DFT results

## cesium magnesium rhodium chloride CsMgRhCl<sub>6</sub> in P312, #149
r²SCAN+D3(BJ) results
lowest optical phonon at the zone centre (negative if imaginary): 45.89 cm⁻¹
mean electronic relative permittivity: 2.945
long-wavelength refractive index (mean over directions): 1.716
birefringence (extraordinary less ordinary index): -0.144

## Nb4Ru in I4/m
DFT-r2SCAN results
lowest optical phonon at the zone centre (negative if imaginary): 136.5 cm⁻¹

## brownmillerite Sr2In2O5 in Ima2, +2% uniaxial strain along [001], other dimensions held
DFT-r2SCAN results
lowest optical phonon at the zone centre (negative if imaginary): 67.37 cm⁻¹
mean electronic relative permittivity: 3.877
long-wavelength refractive index (mean over directions): 1.969

## Br in P2<sub>1</sub>/c, #14
DFT (LDA) results
lowest optical phonon at the zone centre (negative if imaginary): -41.44 cm⁻¹

## LaYGaZn intermetallic in F-43m, #216
HSE12 results
lowest optical phonon at the zone centre (negative if imaginary): 116.8 cm⁻¹

## Bi<sub>4</sub>Sb<sub>2</sub>S<sub>3</sub> in P-3m1, #164
r²SCAN+D3(BJ) results
lowest optical phonon at the zone centre (negative if imaginary): -51.18 cm⁻¹

## scandium gallium carbide Sc<sub>2</sub>GaC in R3m, #160
DFT-PBEsol results
lowest optical phonon at the zone centre (negative if imaginary): 87.32 cm⁻¹

## InGa4N5 in I-4m2
DFT-PBEsol results
lowest optical phonon at the zone centre (negative if imaginary): 96.05 cm⁻¹